* orthorhombic Zr<sub>3</sub>AlO (Cmcm, No. 63), (0 1 0) facet: DFT-r2SCAN vacuum work function 3.43 eV